* H_i near the SiO2/Si-strained Si0.75Ge0.25(110) interface, Si0.75Ge0.25 side of interface 2, 0.6 Å in, coordinated by 2 Si when charged +1 and by 1 Si when charged -1: HSE06 (remark: one site in one model; a metastable level; this method missed its lab check; includes rebonding) vertical level above valence band of Si0.75Ge0.25 (charge 0 to -1) 0.90 eV, relaxation energy after the vertical transition (charge 0 to -1) 0.61 eV, vertical level above valence band of Si0.75Ge0.25 (charge -1 to 0) -0.12 eV, relaxation energy after the vertical transition (charge -1 to 0) 0.42 eV, mass-weighted displacement ΔQ between the charge states (0/-1) 3.0 amu^½ Å
* a Si vacancy near the interface of pseudomorphic Si0.75Ge0.25 on Si(001), 3.4 Å into the Si from interface 1, at a site bonded to 4 Si: HSE06 (remark: one site in one model; one charge is only metastable; a nearby site is lower; a lower state of another sort isn't counted; this method missed its lab check) vertical level above valence band of Si0.75Ge0.25 (charge +1 to 0) 0.10 eV, relaxation energy after the vertical transition (charge +1 to 0) 0.20 eV, mass-weighted displacement ΔQ between the charge states (+1/0) 5.9 amu^½ Å